First-principles data

Task: estimate the DFT-PBE result for the YSn2(001) surface (Cmcm).
Answer: surface energy γ 0.9 J m-2

Q: What does r²SCAN+rVV10 give for the CsInHf2O6(001) surface (P-1) (terminated at a different atomic plane) (remark: may be polar)?
A: The surface energy γ is 1.3 J m-2.

Q: What does DFT-r2SCAN give for the CsCl-type LiPd(210) surface?
A: The surface energy γ is 1.2 J m-2.

Q: What does DFT-PBE give for the (0001) surface of InNbS2 (P-6m2) (another cut)?
A: The surface energy γ is 0.3 J m-2.

Q: What does r²SCAN+rVV10 give for the KH4F5(112) surface (I4_1/a)?
A: The surface energy γ is 0.2 J m-2.

Q: What does DFT-PBE give for the Th4Sn3(110) surface (I-43d)?
A: The surface energy γ is 1.2 J m-2.

Task: estimate the DFT-r2SCAN result for the PdPtSi3(10-10) surface (P6_3mc) (terminated at a different atomic plane).
Answer: surface energy γ 1.4 J m-2

Q: What does DFT-r2SCAN give for the Be4P6N12S(1-10) surface (P1) (remark: may be polar)?
A: The surface energy γ is 1.4 J m-2.

Task: estimate the DFT-r2SCAN result for the Li2BaPd2(112) surface (I4/mmm).
Answer: surface energy γ 0.7 J m-2

Q: What does DFT-r2SCAN give for the (211) surface of Re3As7 (Im-3m)?
A: The surface energy γ is 0.8 J m-2.

Task: estimate the DFT-PBE result for the NaTa3N4(01-12) surface (P-3m1).
Answer: surface energy γ 1.2 J m-2

Task: estimate the DFT-PBE result for the (111) surface of BaSi2 (Cmmm) (remark: perhaps lowered by a distortion).
Answer: surface energy γ 0.4 J m-2

Q: What does r²SCAN+rVV10 give for the barium titanate(010) surface (Pbcm)?
A: The surface energy γ is 0.8 J m-2.

Task: estimate the rev-vdW-DF2 result for the (100) surface of TlBaOBr (C2/m).
Answer: surface energy γ 0.1 J m-2

Q: What does DFT-r2SCAN give for the (101) surface of Ni3Sb2Se2 (C2/m) (no spin)?
A: The surface energy γ is 0.5 J m-2.

Q: What does r²SCAN+rVV10 give for the PbMgI4(0001) surface (P-3m1) (terminated at a different atomic plane)?
A: The surface energy γ is 0.1 J m-2.

Task: estimate the DFT-PBE result for the nickel(II) sulfide(110) surface (F-43m) (spin-restricted) (remark: perhaps lowered by a distortion).
Answer: surface energy γ 0.3 J m-2

Q: What does r²SCAN+rVV10 give for the PbMg2I6(01-13) surface (P-3m1)?
A: The surface energy γ is 0.2 J m-2.

Task: estimate the DFT-PBE result for the hcp scandium(10-12) surface (P6_3/mmc).
Answer: surface energy γ 1.2 J m-2

Q: What does DFT-r2SCAN give for the (101) surface of ZnGa8As9 (I-4m2)?
A: The surface energy γ is 0.9 J m-2.

Task: estimate the r²SCAN+rVV10 result for the LiCd2InTe4(101) surface (I-42m).
Answer: surface energy γ 0.5 J m-2

Task: estimate the r²SCAN+rVV10 result for the Ra3SbN(211) surface (Pm-3m).
Answer: surface energy γ 0.5 J m-2

Task: estimate the DFT-r2SCAN result for the ZrCu2Zn(211) surface (Fm-3m).
Answer: surface energy γ 1.9 J m-2

Task: estimate the DFT-r2SCAN result for the Pt2CuGa(101) surface (P4/mmm).
Answer: surface energy γ 1.7 J m-2

Q: What does r²SCAN+rVV10 give for the TlHfSeS(0001) surface (P3m1)?
A: The surface energy γ is 0.3 J m-2.

Task: estimate the r²SCAN+rVV10 result for the SrMo2N3(001) surface (C2/m).
Answer: surface energy γ 1.2 J m-2

Task: estimate the r²SCAN+rVV10 result for the CaAlTeI3(101) surface (P2_1/m).
Answer: surface energy γ 0.2 J m-2

Task: estimate the r²SCAN+rVV10 result for the CsPd2P2(103) surface (I4/mmm).
Answer: surface energy γ 0.6 J m-2

Task: estimate the DFT-r2SCAN result for the (101) surface of MgWO3 (P-1).
Answer: surface energy γ 1.2 J m-2

Task: estimate the r²SCAN+rVV10 result for the CeSbH(10-13) surface (P6_3/mmc).
Answer: surface energy γ 1.2 J m-2

Task: estimate the DFT-PBE result for the Ba2Ru(331) surface (Fm-3m) (remark: perhaps lowered by a distortion).
Answer: surface energy γ 0.3 J m-2

Q: What does DFT-r2SCAN give for the Th2SbN2(101) surface (I4/mmm)?
A: The surface energy γ is 0.9 J m-2.